We ran r2SCAN+rVV10 on Ge2GaSbTe5 (space group R3m, #160) and found that its average volume per atom is 28.7 Å3/atom.

We ran GGA-PBEsol on TiO2 (titanium dioxide) (space group P4_2/mnm, #136) (constrained to the HfO2 lattice) and found that its mean nearest-neighbour (NN) spacing is 2.049 Å and its mean Ti-site bond distance (CN = 6) is 2.073 Å.

We ran GGA-PBEsol on wurtzite magnesium telluride and found that its bulk modulus B0 is 36 GPa.

When Au4InP (space group F-43m, #216) is calculated with GGA-PBEsol, the formation energy from the elements is 0.23 eV/atom.

We ran GGA-PBE on TaVSi2 (space group R-3m, #166) and found that its DOS near EF (about ±0.2 eV) is 0.791 states/eV per atom and its average electron speed at the Fermi level is 3.509 10⁵ m/s.

When CoFe (space group C2/m, #12) is calculated with GGA-PBE (remark: doubtful: it includes the strain energy of another functional's geometry), the formation energy from the elements is 0.17 eV/atom.

We ran GGA-PBE on Pt3Ni3GeSi2 (space group I-4m2) (-0.75% biaxial strain in the (001) plane) and found that its average volume per atom is 14.7 Å3/atom.

When PtGeSeTe (space group P4/mmm, #123) is calculated with DFT-LDA, the DOS near EF (about ±0.2 eV) is 0.379 states/eV per atom and the average electron speed at the Fermi level is 9.927 10⁵ m/s.

We ran GGA-PBEsol on a two-dimensional (2D) nanosheet of HfSe2 (hafnium diselenide) (biaxial strain ε∥ = -1%) and found that its mean nearest-neighbour (NN) spacing is 2.666 Å, its thickness excluding van der Waals radii is 3.366 Å, its shortest bond length from Se to its first coordination sphere is 2.666 Å and its distance from selenium to the furthest atom in its first coordination sphere is 2.666 Å.

We ran PET-MAD-S 1.6 (machine-learned potential) on Y2GaAs3 (space group P-6m2, #187) (remark: without LO-TO splitting) and found that its highest-frequency Γ mode without LO–TO splitting is 217 cm-1.

We ran MACE-MPA-0+D3(BJ) (machine-learned potential) on ordered Na0.5Li0.5Ta0.5Nb0.5S3 (space group R3, #146) and found that its lowest zone-centre optic mode frequency (negative when imaginary) is 49.87 cm-1.

We ran GGA-PBEsol on CdCoO2 (space group R-3m) (+1.2% biaxial strain in the (0001) plane) and found that its cell parameter a is 3.102 Å, its c-axis lattice parameter is 15.88 Å, its calculated density is 7.658 g cm⁻³, its mean nearest-neighbour (NN) spacing is 2.180 Å, its shortest bond length from O to its first coordination sphere is 2.129 Å and its distance from oxygen to the furthest atom in its first coordination sphere is 2.333 Å.

We ran GGA-PBEsol on As3Se2S (space group P-3m1) and found that its cell parameter a is 3.890 Å, its c-axis lattice parameter is 9.142 Å, its calculated density is 5.750 g cm⁻³, its mean nearest-neighbour (NN) spacing is 2.698 Å, its shortest bond length from S to its first coordination sphere is 2.652 Å and its distance from sulfur to the furthest atom in its first coordination sphere is 2.652 Å.

We ran GGA-PBE on LiPt6Pd (space group P4/mmm) (-2% uniaxial strain along [001]) and found that its cell parameter a is 3.942 Å, its c-axis lattice parameter is 7.708 Å, its calculated density is 17.80 g cm⁻³, its mean nearest-neighbour (NN) spacing is 2.732 Å, its shortest bond length from Li to its first coordination sphere is 2.713 Å and its distance from lithium to the furthest atom in its first coordination sphere is 2.787 Å.

We ran GGA-PBEsol on InSe (indium monoselenide) (space group Pnnm, #58) and found that its lowest zone-centre optic mode frequency (negative when imaginary) is 35.76 cm-1.

When Pb3AsPO8 (space group R3m, #160) (under an applied pressure of 4 GPa) is calculated with r²SCAN, the me* is 0.60 m₀.